With r²SCAN+rVV10, we obtain for monolayer BiOCl contacted by PtTe2 an energy per unit area to separate the interface into unrelaxed slabs of 0.218 J/m^2, a height of the monolayer above the substrate surface of 3.41 angstrom, a contact work function of 4.39 eV and a change in vacuum level upon adsorption of the 2D material of 0.111 eV.

Calculations on monolayer TiS3 contacted by Ru(11-20) with r²SCAN+rVV10 (remark: the sheet didn't stay whole) yield an energy per unit area to separate the interface into unrelaxed slabs of 5.09 J/m^2, a height of the monolayer above the substrate surface of 1.68 angstrom, a contact work function of 4.46 eV and a change in vacuum level upon adsorption of the 2D material of 0.413 eV.

Calculations on monolayer MoS2 contacted by Mg(0001) with r²SCAN+rVV10 yield an energy per unit area to separate the interface into unrelaxed slabs of 0.646 J/m^2, a height of the monolayer above the substrate surface of 2.65 angstrom, a contact work function of 3.95 eV and a change in vacuum level upon adsorption of the 2D material of 0.702 eV.

With r²SCAN+rVV10, we obtain for monolayer BiOCl contacted by MoSi2(110) an energy per unit area to separate the interface into unrelaxed slabs of 0.513 J/m^2, a height of the monolayer above the substrate surface of 2.87 angstrom, a contact work function of 4.19 eV and a change in vacuum level upon adsorption of the 2D material of 0.0421 eV.